Calculated properties

| Formula | Space group | Method | Mean atomic volume [A^3/atom] |
|---|---|---|---|
| tetragonal calcium lanthanum oxide CaLa2O2 | I4/mmm | PBEsol | 29.9 |